single gas-phase pair of neutral He and Cs atoms, lowest potential curve found, separated-atom asymptote set to zero | scalar-relativistic Hartree-Fock (remark: not checked against measurements) | E_int at R = 0.8 Å: 72.82 eV | E_int at R = 0.9 Å: 49.12 eV | E_int at R = 1 Å: 34.38 eV | E_int at R = 1.1 Å: 24.83 eV | E_int at R = 1.2 Å: 18.31 eV | E_int at R = 1.3 Å: 13.62 eV
hexagonal wurtzite AlN containing lanthanum on 8.33% of cation sites, arranged as whole columns along [0001], unstrained Al₄₄La₄N₄₈ supercell | r²SCAN | c-axis longitudinal speed of sound under open-circuit conditions: 10.32 km s⁻¹